First-principles data

Calculations on CH3C(CH3)O adsorbed on Pt(111) with optB88-vdW//rev-vdW-DF2 (remark: the same calculation in rev-vdW-DF2 missed its lab check) yield an adsorption energy (negative if bound) of -0.72 eV and a formation energy (against CH4(g), H2O(g) and H2(g)) of 2.09 eV.

With r²SCAN+rVV10, we obtain for Me3SiH on bare Pd(111) (molecularly adsorbed at 0.95 per nm²) (remark: this method missed its lab check; at best metastable, as a reacted form is lower in r2SCAN+rVV10) an adsorption energy (negative if bound) of -0.72 eV.

Calculations on adsorbed CH3 on Ru(0001) with preadsorbed PF3 at 2.9 per nm² (in-plane cell area 1.02 nm²) with RPBE//rev-vdW-DF2 (remark: the same calculation in rev-vdW-DF2 missed its lab check on clean surfaces) yield an adsorption energy (negative if bound) of -1.72 eV and a change in adsorption energy from the clean surface (positive if weaker) of 0.06 eV.

With optB88-vdW//rev-vdW-DF2, we obtain for Al(C2H5)3 on Al/Rh-terminated RhAl(110) with 3.0 preadsorbed PF3 per nm² (in-plane cell area 1.01 nm²) (remark: the same calculation in rev-vdW-DF2 missed its lab check on clean surfaces; a bond is so stretched that an adsorbate may be little more than its pieces; the layer rearranges into a higher form than its reference, and a lower one may exist; an adsorbed state may be short-lived; it may split as it lands) an adsorption energy (negative if bound) of -1.10 eV and a change in adsorption energy from the clean surface (positive if weaker) of 0.62 eV.

Calculations on Rh(CH2CHCH2)(CO)2 adsorbed on Rh(211) precovered with 11.2 H per nm² (1.07 nm² cell) with RPBE//rev-vdW-DF2 (remark: the same calculation in rev-vdW-DF2 missed its lab check on clean surfaces) yield an adsorption energy (negative if bound) of -1.12 eV.

With optB88-vdW//rev-vdW-DF2, we obtain for Al(C2H5)Cl2 adsorbed on Al/Ru-terminated RuAl(110) (remark: the same calculation in rev-vdW-DF2 missed its lab check) an adsorption energy (negative if bound) of -2.35 eV and a formation energy (against Al(s), CH4(g), HCl(g) and H2(g)) of -3.35 eV.

With rev-vdW-DF2//r²SCAN+rVV10, we obtain for a freestanding WSe2 monolayer with adsorbed SiHCl3 (molecularly adsorbed at 0.66 per nm²) (remark: not checked against measurements) an adsorption energy (negative if bound) of -0.34 eV.

Calculations on Ir(EtCp)(cod) adsorbed on Ir(100) (cod: 1,5-cyclooctadiene) with optB88-vdW//rev-vdW-DF2 (remark: the same calculation in rev-vdW-DF2 missed its lab check) yield an adsorption energy (negative if bound) of -1.83 eV and a formation energy (against Ir(s), CH4(g) and H2(g)) of 13.54 eV.

With RPBE-D3//r²SCAN+rVV10, we obtain for RuO4* on rutile TiO2(110) fluorinated with 5.2 on-top and 5.2 bridging F per nm² (molecularly adsorbed at 0.87 per nm²) (remark: not checked against measurements; depends on the slab's thickness; the surface is metastable, as it has a lower form) an adsorption energy (negative if bound) of -0.34 eV.

Calculations on an Al(CH3)3 adsorbate on Al-terminated Al3Ti(110) bearing 6.4 I atoms nm⁻² (in-plane cell area 1.4 nm²) with r²SCAN+rVV10//rev-vdW-DF2 (remark: the same calculation in rev-vdW-DF2 missed its lab check on clean surfaces; the layer has a lower arrangement that the search missed) yield an adsorption energy (negative if bound) of -0.57 eV.

With r²SCAN+rVV10//rev-vdW-DF2, we obtain for CH4 on Al/Co-terminated CoAl(110) with 7.7 preadsorbed CH3 per nm² (in-plane cell area 0.91 nm²) (remark: the same calculation in rev-vdW-DF2 missed its lab check on clean surfaces; the slab's lower magnetic state isn't used) an adsorption energy (negative if bound) of -0.15 eV and a change in adsorption energy from the clean surface (positive if weaker) of -0.02 eV.

With r²SCAN+rVV10, we obtain for SiF4 adsorbed on the clean Cu(100) surface (molecularly adsorbed at 0.99 per nm²) (remark: this method missed its lab check) an adsorption energy (negative if bound) of -0.30 eV.

Calculations on Ni(CH2CHCH2)2 adsorbed on Ni-terminated δ-Ni2Si(100) (axes b < a < c) precovered with 22.9 Ni per nm² (in-plane cell area 1.05 nm²) with RPBE//rev-vdW-DF2 (remark: the same calculation in rev-vdW-DF2 missed its lab check on clean surfaces; close to its periodic image, so may depend on the cell's size; an adsorbed state may be short-lived) yield an adsorption energy (negative if bound) of -1.82 eV and a change in adsorption energy from the clean surface (positive if weaker) of -0.45 eV.

Calculations on Al(Me-amd)I2 on the Al-terminated Ni₂Al₃(10-11) surface (Me-amd: N,N'-dimethylacetamidinate) with rev-vdW-DF2 (remark: this method missed its lab check; an adsorbate has partly split; some starts fell apart, so it may be short-lived) yield an adsorption energy (negative if bound) of -2.77 eV and a formation energy (against Al(s), CH4(g), NH3(g), HI(g) and H2(g)) of -1.58 eV.

Calculations on the silicon precursor trisilylamine on pristine GaAs(110) (molecularly adsorbed at 0.74 per nm²) with RPBE-D3//r²SCAN+rVV10 (remark: the same calculation in r2SCAN+rVV10 missed its lab check) yield an adsorption energy (negative if bound) of -0.66 eV.

With vdW-DF2, we obtain for PH3 adsorbed on bare Nb(110) (coverage 0.81 per nm², intact) (remark: the same calculation in r2SCAN+rVV10 missed its lab check; partly dissociated, with a bond stretched by over 18%; at best metastable, as a reacted form is lower in r2SCAN+rVV10) an adsorption energy (negative if bound) of -0.85 eV.